{"compound": "heavily doped AlAs (F-43m) with 1.56% substitution of As by C ([C] = 3.4×10²⁰ cm⁻³)", "system": "periodic array of neutral dopants, at the undoped r2SCAN lattice, no spin-orbit coupling", "method": "LAK on r2SCAN geometries", "remark": "not checked against measurements", "hole–dopant coupling strength (RMS matrix element × cell volume, Δk = 0.48 Å⁻¹, 0.13 eV from the VBM) [eV Å³]": 7}
{"compound": "Ge-doped BAs (F-43m, 3.12% of As sites substituted, 1.1×10²¹ cm⁻³)", "system": "periodic array of neutral dopants, at the undoped r2SCAN lattice, no spin-orbit coupling", "method": "TASK on r2SCAN geometries", "remark": "not checked against measurements", "hole–dopant coupling strength (RMS matrix element × cell volume, Δk = 0.66 Å⁻¹, 0.48 eV from the VBM) [eV Å³]": 60}
{"compound": "Mg-doped AlP (F-43m, 6.25% of Al sites substituted, 1.5×10²¹ cm⁻³)", "system": "periodic array of neutral dopants, at the undoped r2SCAN lattice, no spin-orbit coupling", "method": "HSE06 on r2SCAN geometries", "remark": "not checked against measurements", "hole–dopant coupling strength (RMS matrix element × cell volume, Δk = 0.81 Å⁻¹, 0.16 eV from the VBM) [eV Å³]": 73}
{"compound": "heavily doped AlP (F-43m) with 3.12% substitution of Al by Mg ([Mg] = 7.6×10²⁰ cm⁻³)", "system": "periodic array of neutral dopants, at the undoped r2SCAN lattice, no spin-orbit coupling", "method": "r²SCAN", "remark": "not checked against measurements", "hole–dopant coupling strength (RMS matrix element × cell volume, Δk = 0.57 Å⁻¹, 0.15 eV from the VBM) [eV Å³]": 59}
{"compound": "heavily doped Ge (Fd-3m) with Zn substituting for 1.56% of the host atoms (6.8×10²⁰ cm⁻³)", "system": "periodic array of neutral dopants, at the undoped r2SCAN lattice, no spin-orbit coupling, conduction band edge taken at L", "method": "HSE06 on r2SCAN geometries", "remark": "not checked against measurements", "hole–dopant coupling strength (RMS matrix element × cell volume, Δk = 0.55 Å⁻¹, 0.38 eV from the VBM) [eV Å³]": 130}
{"compound": "heavily doped AlP (F-43m) with 3.12% substitution of Al by Cd ([Cd] = 7.6×10²⁰ cm⁻³)", "system": "periodic array of neutral dopants, at the undoped r2SCAN lattice, no spin-orbit coupling", "method": "HSE06 on r2SCAN geometries", "remark": "not checked against measurements", "hole–dopant coupling strength (RMS matrix element × cell volume, Δk = 0.57 Å⁻¹, 0.15 eV from the VBM) [eV Å³]": 100}
{"compound": "Ge-doped BP (F-43m, 3.12% of P sites substituted, 1.3×10²¹ cm⁻³)", "system": "periodic array of neutral dopants, at the undoped r2SCAN lattice, no spin-orbit coupling", "method": "LAK on r2SCAN geometries", "remark": "not checked against measurements", "hole–dopant coupling strength (RMS matrix element × cell volume, Δk = 0.69 Å⁻¹, 0.43 eV from the VBM) [eV Å³]": 79}
{"compound": "Cd-doped GaP (F-43m, 6.25% of Ga sites substituted, 1.5×10²¹ cm⁻³)", "system": "periodic array of neutral dopants, at the undoped r2SCAN lattice, no spin-orbit coupling", "method": "HSE06 on r2SCAN geometries", "remark": "not checked against measurements", "hole–dopant coupling strength (RMS matrix element × cell volume, Δk = 0.81 Å⁻¹, 0.29 eV from the VBM) [eV Å³]": 96}
{"compound": "InP (F-43m) with Hg on 6.25% of the In sites (1.2×10²¹ cm⁻³)", "system": "periodic array of neutral dopants, at the undoped r2SCAN+rVV10 lattice, no spin-orbit coupling", "method": "r²SCAN", "remark": "not checked against measurements", "hole–dopant coupling strength (RMS matrix element × cell volume, Δk = 0.76 Å⁻¹, 0.25 eV from the VBM) [eV Å³]": 100}
{"compound": "AlAs (F-43m) with Ge on 6.25% of the As sites (1.4×10²¹ cm⁻³)", "system": "periodic array of neutral dopants, at the undoped r2SCAN lattice, no spin-orbit coupling", "method": "TASK on r2SCAN geometries", "remark": "not checked against measurements", "hole–dopant coupling strength (RMS matrix element × cell volume, Δk = 0.78 Å⁻¹, 0.18 eV from the VBM) [eV Å³]": 150}
{"compound": "heavily doped SiGe (F-43m) with 3.12% substitution of Si by Be ([Be] = 7.3×10²⁰ cm⁻³)", "system": "ordered alloy, periodic array of neutral dopants, at the undoped r2SCAN lattice, no spin-orbit coupling", "method": "LAK on r2SCAN geometries", "remark": "not checked against measurements", "hole–dopant coupling strength (RMS matrix element × cell volume, Δk = 0.57 Å⁻¹, 0.34 eV from the VBM) [eV Å³]": 97}
{"compound": "heavily doped AlP (F-43m) with 1.56% substitution of Al by Be ([Be] = 3.8×10²⁰ cm⁻³)", "system": "periodic array of neutral dopants, at the undoped r2SCAN lattice, no spin-orbit coupling", "method": "TASK on r2SCAN geometries", "remark": "not checked against measurements", "hole–dopant coupling strength (RMS matrix element × cell volume, Δk = 0.50 Å⁻¹, 0.12 eV from the VBM) [eV Å³]": 33}